Computed values

PBEsol + transition-state theory with r²SCAN vibrations gives Al$_{6}$Re (Cmcm) (at stoichiometry) (remark: the same calculation in r2SCAN missed its lab check on diffusion in compounds; a lower path may exist) a Arrhenius activation energy at 300 °C of the net-transport (not tracer) diffusivity of Re (along b) of 3.95 eV, a log10 of the net-transport (not tracer) diffusivity of Re in cm²/s at 100 °C (along b) of -51.9, a log10 of the net-transport (not tracer) diffusivity of Re in cm²/s at 300 °C (along b) of -33.3 and a log10 of the net-transport (not tracer) diffusivity of Re in cm²/s at 400 °C (along b) of -28.2.